{"compound": "V2Rh2In", "space_group": "I4/mmm, no. 139", "method": "r2SCAN", "density [g/cm³]": 9.506, "mean distance to the nearest neighbour [Å]": 2.611, "lattice constant a [Å]": 2.961, "lattice constant c [Å]": 16.84, "mean distance from the V site to its 14 nearest neighbours [Å]": 2.771}
{"compound": "HgCdSeTe", "space_group": "Pmn21, no. 31", "method": "r2SCAN", "density [g/cm³]": 6.712, "mean distance to the nearest neighbour [Å]": 2.716, "lattice constant a [Å]": 4.502, "lattice constant b [Å]": 8.991, "lattice constant c [Å]": 6.352, "mean distance from the Cd site to its 4 nearest neighbours [Å]": 2.721}
{"compound": "Hf2SnO", "space_group": "Cc", "method": "r2SCAN", "density [g/cm³]": 11.22, "mean distance to the nearest neighbour [Å]": 2.337, "lattice constant a [Å]": 9.626, "lattice constant b [Å]": 5.722, "lattice constant c [Å]": 7.148, "β of the conventional cell [°]": 132.3}
{"compound": "TaNb5W4Co2", "space_group": "I4mm, no. 107", "method": "r2SCAN", "remark": "doubtful: a missing or small moment may come from starting with too little spin, or none", "density [g/cm³]": 12.96, "mean distance to the nearest neighbour [Å]": 2.734, "lattice constant a [Å]": 4.520, "lattice constant c [Å]": 18.80, "mean distance from the Co site to its 8 nearest neighbours [Å]": 2.703}
{"compound": "Mg2Ga", "space_group": "P-62m, no. 189", "lab value": "Mg2Ga (P-62c): density 3.25 g/cm³ (single crystal, X-ray density)", "method": "r2SCAN", "density [g/cm³]": 3.351, "mean distance to the nearest neighbour [Å]": 2.828, "lattice constant a [Å]": 7.749, "lattice constant c [Å]": 3.383, "shortest distance from Ga to another atom [Å]": 2.744}
{"compound": "Cu2MnGeS2Te2", "space_group": "C2, no. 5", "method": "r2SCAN", "density [g/cm³]": 5.164, "mean distance to the nearest neighbour [Å]": 2.380, "lattice constant a [Å]": 12.45, "lattice constant b [Å]": 5.735, "lattice constant c [Å]": 5.755, "β of the conventional cell [°]": 116.1}
{"compound": "Rb2SnBrI3", "space_group": "I4mm", "method": "HSE06", "density [g/cm³]": 3.576, "mean distance to the nearest neighbour [Å]": 3.156, "lattice constant a [Å]": 6.207, "lattice constant c [Å]": 18.08, "mean distance from the Rb site to its first shell of neighbours [Å]": 4.024}
{"compound": "IrAlO4", "space_group": "P-421m, no. 113", "method": "r2SCAN", "density [g/cm³]": 7.986, "mean distance to the nearest neighbour [Å]": 1.899}
{"compound": "Ge2SiC2", "space_group": "Ima2, no. 46", "method": "r2SCAN", "density [g/cm³]": 4.937, "mean distance to the nearest neighbour [Å]": 1.842, "lattice constant a [Å]": 2.587, "lattice constant b [Å]": 5.420, "lattice constant c [Å]": 18.94, "mean distance from the Si site to its 3 nearest neighbours [Å]": 2.321}
{"compound": "Sc4As3S", "space_group": "Cmmm", "method": "r2SCAN", "density [g/cm³]": 4.571, "mean distance to the nearest neighbour [Å]": 2.705, "lattice constant a [Å]": 7.658, "lattice constant b [Å]": 10.82, "lattice constant c [Å]": 3.828, "mean distance from the As site to its 6 nearest neighbours [Å]": 2.706}
{"compound": "CrMn2Pd", "space_group": "Fm-3m, no. 225", "method": "r2SCAN", "density [g/cm³]": 7.155, "mean distance to the nearest neighbour [Å]": 2.724, "lattice constant a [Å]": 6.292, "mean distance from the Pd site to its 8 nearest neighbours [Å]": 2.724}
{"compound": "Mn5Al2C3", "space_group": "R-3m, no. 166", "method": "r2SCAN", "density [g/cm³]": 5.606, "mean distance to the nearest neighbour [Å]": 2.115, "lattice constant a [Å]": 2.875, "lattice constant c [Å]": 45.28, "mean distance from the Mn site to its first shell of neighbours [Å]": 2.002}
{"compound": "C16H11BrO", "space_group": "P1, no. 1", "method": "r²SCAN+D3(BJ)", "density [g/cm³]": 1.676, "mean distance to the nearest neighbour [Å]": 1.174, "lattice constant a [Å]": 3.859, "lattice constant b [Å]": 6.466, "lattice constant c [Å]": 12.29, "mean distance from the Br site to its first shell of neighbours [Å]": 1.896}
{"compound": "Pt12In2AlGa", "space_group": "I4/mmm, no. 139", "method": "PBEsol", "density [g/cm³]": 18.12, "mean distance to the nearest neighbour [Å]": 2.738, "lattice constant a [Å]": 5.571, "lattice constant c [Å]": 15.75, "mean distance from the Pt site to its 12 nearest neighbours [Å]": 2.785}
{"compound": "Zr2W3Cr", "space_group": "R-3m, no. 166", "method": "r2SCAN", "density [g/cm³]": 12.33, "mean distance to the nearest neighbour [Å]": 2.775, "lattice constant a [Å]": 5.365, "lattice constant c [Å]": 12.74, "mean distance from the W site to its 12 nearest neighbours [Å]": 2.885}
{"compound": "CsNa2PSe4", "space_group": "I-42m", "method": "PBEsol", "density [g/cm³]": 3.595, "mean distance to the nearest neighbour [Å]": 2.567, "lattice constant a [Å]": 7.439, "lattice constant c [Å]": 8.776, "mean distance from the P site to its 4 nearest neighbours [Å]": 2.217}